First-principles data

With r2SCAN, we obtain for Sb_Si in SrPd2GaSi (P4/nmm) (sublattice concentration 1/8) a density of states within about 0.4 eV of the Fermi level of 0.516 states/eV per atom.

With HISS, we obtain for W substituting for Ta (next to 6 Nb and 2 Ta) in Ta3Nb13 (Amm2) (1 in 6) a density of states within about 0.4 eV of the Fermi level of 1.085 states/eV per atom.

With HSEsol, we obtain for Pd_Ru (14-fold site) in Ru2PtNiAl4 (P4mm) (sublattice concentration 1/8) (remark: doubtful) a density of states within about 0.4 eV of the Fermi level of 0.244 states/eV per atom.

Calculations on a neutral O interstitial in LaAg2O4 (I41/a) (28-atom cell) with r2SCAN+D3(BJ) yield a density of states within about 0.4 eV of the Fermi level of 0.390 states/eV per atom.

With HSE12, we obtain for Y2AuP2O (C2/m) (remark: doubtful: the average over energy may be far from the value at the Fermi level itself, and can even change the other way) a density of states within about 0.4 eV of the Fermi level of 0.030 states/eV per atom.

With r2SCAN, we obtain for Co_Ir (next to 6 Al, 4 Ir, 2 Ru and 2 Ti) in Ti2Ru3Ir3Al4 (Imm2) (sublattice concentration 1/6) a density of states within about 0.4 eV of the Fermi level of 0.280 states/eV per atom.

Calculations on Pd3Ag2Hg2 (C2/c) with BEEF-vdW yield a density of states within about 0.4 eV of the Fermi level of 0.324 states/eV per atom.

Calculations on v_V⁰ (site 4 of 5) in V12Pt3As (Pmmm) (supercell of 32 atoms) with vdW-DF3-opt1 yield a density of states within about 0.4 eV of the Fermi level of 1.159 states/eV per atom.

Calculations on Sn substituting for Ge (4-fold site) in MnCo4Ge6 (I-42m) (1 in 18) with LDA yield a density of states within about 0.4 eV of the Fermi level of 0.445 states/eV per atom, a spin polarisation near the Fermi level of -18.88 %, a net spin moment of the cell of 13.8 μB and a largest spin moment on one atom of 4.092 μB.

Calculations on Ti_Nb⁰ in Ti3TaNb2Ru6 (P-3m1) (supercell of 36 atoms) with r2SCAN+SOC yield a density of states within about 0.4 eV of the Fermi level of 0.975 states/eV per atom.

Calculations on Al_Zn in Ba3Au2Zn2P4 (P-3m1) (sublattice concentration 1/8) with PBEsol yield a density of states within about 0.4 eV of the Fermi level of 0.252 states/eV per atom.

Calculations on Ta3V7Ge6 (P-62m) with LAK yield a density of states within about 0.4 eV of the Fermi level of 0.582 states/eV per atom.

With HSE06, we obtain for V substituting for Ta in Ta2Ni3Zn (P63/mmc) (1 in 12) a density of states within about 0.4 eV of the Fermi level of 0.529 states/eV per atom, a spin polarisation near the Fermi level of 5.89 %, a net spin moment of the cell of 23.05 μB and a largest spin moment on one atom of 2.329 μB.

With r2SCAN, we obtain for TaMoRuPt (Pmmm) a density of states within about 0.4 eV of the Fermi level of 0.710 states/eV per atom.

With optB88-vdW, we obtain for a neutral Ca vacancy in CaAg2 (Imma) (24-atom cell) a density of states within about 0.4 eV of the Fermi level of 0.367 states/eV per atom.

With PBEsol, we obtain for Ge_Ga (next to 3 As and 1 Te) in Ga5As3Te3 (Pmm2) (sublattice concentration 1/15) a density of states within about 0.4 eV of the Fermi level of 0.148 states/eV per atom.

Calculations on C_Ge⁰ (site 1 of 2) in SnSi4C3Ge2 (P3m1) (supercell of 30 atoms) with rev-vdW-DF2 yield a density of states within about 0.4 eV of the Fermi level of 0.108 states/eV per atom.

Calculations on TaNbN (Cm) with LDA yield a density of states within about 0.4 eV of the Fermi level of 0.409 states/eV per atom.

Calculations on HfTi2VN4 (P4mm) with MS-B86bl yield a density of states within about 0.4 eV of the Fermi level of 0.521 states/eV per atom.

Calculations on V_Au⁰ in Mg4Rh2AuCu (R-3m) (supercell of 32 atoms) with PBEsol yield a density of states within about 0.4 eV of the Fermi level of 0.377 states/eV per atom.

Calculations on C substituting for N (next to 3 Hf and 3 Nb) in HfNbN2 (P-6m2) (1 in 24) with r2SCAN+SOC yield a density of states within about 0.4 eV of the Fermi level of 0.277 states/eV per atom.

Calculations on Sb substituting for Nb (site 3 of 3) in HfNb3CN2 (C2) (1 in 15) with N12 yield a density of states within about 0.4 eV of the Fermi level of 0.415 states/eV per atom.

With r2SCAN, we obtain for HfMnInS3 (Cmcm) (remark: not the ground state) a density of states within about 0.4 eV of the Fermi level of 0.288 states/eV per atom, a spin polarisation near the Fermi level of -86.98 % and a largest spin moment on one atom of 3.937 μB.

Calculations on BaMgAl (P4/nmm) with WC yield a density of states within about 0.4 eV of the Fermi level of 0.751 states/eV per atom.